DFT results

Compound & Symmetry & Method & States at the Fermi level [per eV per atom] \\
\hline
Au$_{2}$Cu$_{2}$Pd$_{2}$Pt & C2/m, #12 & r²SCAN & 0.48 \\
Rh$_{2}$Se$_{3}$ & P$\bar{3}$1c, #163 & r²SCAN & 0.27 \\
Cm$_{3}$CoAl$_{3}$Ge$_{2}$ & P$\bar{6}$2m, #189 & r²SCAN & 0.33 \\
HfPd$_{5}$Sb & P4/mmm, #123 & r²SCAN & 0.30 \\
Rh$_{5}$Ta$_{2}$Ti & Pbam, #55 & r²SCAN & 0.72 \\
U2MnC3 & Immm & r²SCAN & 0.57 \\
Ga$_{2}$LaSr & P2$_{1}$/m, #11 & r²SCAN & 0.48 \\
Al$_{2}$CaGe$_{2}$ & P$\bar{3}$m1, #164 & r²SCAN & 0.053 \\
RhSn & P6$_{3}$/mmc, #194 & r²SCAN & 0.36 \\
B$_{2}$CoIr$_{5}$Mg$_{2}$ & P4/mbm, #127 & r²SCAN & 0.35 \\
ordered La$_{3}$In$_{0.5}$Al$_{0.5}$ & P4/mmm, #123 & r²SCAN & 1.34 \\
F$_{5}$Mn$_{3}$O & Cmmm, #65 & r2SCAN+U & 0.056 \\
Au$_{6}$CaGa & P4/mmm, #123 & r²SCAN & 0.33 \\
TlCuScS3 & P21/m & r²SCAN & 0.44 \\
Br$_{9}$K$_{3}$LiMn$_{2}$ & P$\bar{3}$m1, #164 & r2SCAN+U+rVV10 & 0.12 \\
PPd$_{2}$Sn & Pnma, #62 & r²SCAN & 0.27 \\
Au$_{2}$La$_{3}$Si$_{3}$ & Cmcm, #63 & r²SCAN & 0.80 \\
AlCr$_{2}$Mn & Immm, #71 & r²SCAN & 0.67 \\
Rh$_{3}$Ti$_{4}$W & P4/mmm, #123 & r²SCAN & 0.81 \\
Cu$_{2}$NbSi$_{4}$Ti & P4mm, #99 & r²SCAN & 0.18 \\
Ca$_{2}$InPt & Amm2, #38 & r²SCAN & 0.52 \\
Cu$_{5}$PdY$_{6}$ & Cmmm, #65 & r²SCAN & 0.58 \\
Cu$_{8}$In$_{3}$Y & R3m, #160 & r²SCAN & 0.19 \\
CaGdO$_{2}$ & R$\bar{3}$m, #166 & r²SCAN & 0.26 \\
cubic Nb$_{3}$Sn & - & r²SCAN & 1.38 \\
Mn$_{4}$Pd$_{5}$Pt$_{4}$ & I4/m, #87 & r²SCAN & 0.59 \\
Cu$_{2}$F$_{8}$SnTl & P$\bar{1}$, #2 & r2SCAN+U & 0.37 \\
BiGe$_{2}$Y$_{2}$ & P4/mbm, #127 & r²SCAN & 0.48 \\
Hf4Cu2O & Fd-3m & r²SCAN & 0.59 \\
AlMgZn$_{5}$ & Pnma, #62 & r²SCAN & 0.26 \\
S$_{3}$Se$_{4}$SiY$_{8}$ & R$\bar{3}$m, #166 & r²SCAN & 0.39 \\
HgInSr$_{3}$ & Cmcm, #63 & r²SCAN & 0.66 \\